Computed values

Compound & Space group & Case & Method & Remark & Result & experimental value \\
\hline
GaScGeTe & No. 11 & periodic 2/2 multilayer & WC & - & density of electronic states g(E) within roughly 0.4 eV on either side of the Fermi level 0.345 states/eV per atom & - \\
ordered Ba$_{0.5}$Ca$_{0.5}$Ag$_2$ & No. 47 & periodic 1/1 multilayer & DFT (r2SCAN) & - & atomic volume 26.8 Å^3/atom & - \\
SnZr$_3$ & No. 194 & - & DFT (PBEsol) & - & density of electronic states g(E) within roughly 0.4 eV on either side of the Fermi level 0.950 states/eV per atom & - \\
HfAuIn & F-43m & - & DFT (r2SCAN) & - & Poisson's ratio (Voigt–Reuss–Hill average) 0.295; longitudinal sound speed in the polycrystalline material 4.100 km/s; polycrystalline shear wave velocity 2.209 km/s; Debye temperature from elastic constants 261.8 K & - \\
Sr2RuNbO6 & Fm-3m & - & PBEsol+DMFT & - & maximum dynamically screened moment of a d shell in the paramagnetic state 0.796 μB; max. d-shell μ$_{inst}$ 1.406 μB; m*/m$_{band}$ 2.794 & - \\
Hf2Al & Cmcm & - & DFT (r2SCAN) & - & ΔE$_f$ -0.26 eV/atom & - \\
PtCoMg$_4$Ba$_2$ & No. 12 & periodic 2/2 multilayer & hybrid DFT (HSE06) & - & theoretical band gap E$_g$ 0.00 eV & - \\
ordered SrAl$_{0.5}$In$_{0.5}$Bi$_2$ & No. 123 & periodic 1/1 multilayer & DFT (r2SCAN) & - & ΔE$_f$ -0.39 eV/atom & - \\
orthorhombic RuPtCuAl₃ & Cmmm, #65 & (1+1) SL & DFT (r2SCAN) & - & ΔE$_f$ -0.73 eV/atom & - \\
Cu3Ni3Li2 & R-3m & 1 + 1 superlattice & DFT (PBEsol) & - & density of electronic states g(E) within roughly 0.4 eV on either side of the Fermi level 0.829 states/eV per atom & - \\
NbTe$_2$ & No. 187 & - & rev-vdW-DF2 & - & density of electronic states g(E) within roughly 0.4 eV on either side of the Fermi level 0.778 states/eV per atom & - \\
LiEuTeF & No. 129 & - & DFT (PBEsol) & doubtful & m$_h$* (harmonic average over directions) 7.198 m0 & - \\
ordered Ta$_2$In$_{0.5}$Ga$_{0.5}$ & No. 12 & - & DFT (PBEsol) & - & ΔE$_f$ 0.00 eV/atom & - \\
ordered CuAl$_{0.5}$In$_{0.5}$Br$_4$ & No. 5 & periodic 1/1 multilayer & hybrid DFT (HSE06) & - & ΔE$_f$ -0.98 eV/atom & - \\
ordered CuSi$_{0.5}$Ge$_{0.5}$AsS & No. 160 & periodic 2/2 multilayer & DFT (PBEsol) & - & atomic volume 19.3 Å^3/atom & - \\
AgCuRh$_2$Zr$_8$ & No. 47 & periodic 1/1 multilayer & AM05 & doubtful: it includes the strain energy of another functional's geometry & ΔE$_f$ -0.32 eV/atom & - \\
ZnSnO3 & - & sheet, two layers, parallel, O over O & BEEF-vdW & doubtful & workfunction 5.73 eV & - \\
BaHOBr & No. 186 & - & PBEsol+D3(BJ) & - & atomic volume 22.1 Å^3/atom & - \\
Ir$_2$Ti$_2$Lu & No. 139 & - & MACE-MPA-0 (machine-learned potential) & - & ΔE$_f$ -0.81 eV/atom & - \\
Al$_2$SSe$_2$ & No. 109 & - & DFT (PBEsol) & - & m$_h$* (harmonic average over directions) 0.478 m0; median energy of optical excitations 5.925 eV & - \\
GaAgPd$_2$ & No. 123 & - & SG4 & - & theoretical band gap E$_g$ 0.00 eV & - \\
RbHSO3 & P-1 & - & DFT (PBEsol) & - & theoretical band gap E$_g$ 4.70 eV & - \\
Hg$_4$Mg$_2$S$_4$TeSe & No. 8 & - & PET-OMat-S (machine-learned potential) & - & atomic volume 27.8 Å^3/atom & - \\
rock-salt InP & Fm-3m & - & DFT (LDA) & - & ΔE$_f$ -0.03 eV/atom & InP (F-43m): formation enthalpy -88.7 kJ/mol (298 K) \\